DFT results

## (11-20)-oriented rhombohedral ordered In0.25Ga0.5Al0.25As surface (R3m, rhombohedral), 4.1 Å film
DFT (PBE) results
EA: 3.6 eV

## Ta2W2Mo (Cm)
EAM (force field) results
remark: without LO-TO splitting
maximum zone-center phonon frequency (no LO-TO splitting): 228 cm⁻¹